DyNi4P2 [P4_2/mnm] was studied in r²SCAN, where its Fermi-level density of states equals 0.71 per eV per atom.
Within r²SCAN, BaPdZn11 [C2/m] is found to have a ρλ along the worst axis of 15.1 ×10⁻¹⁶ Ω m².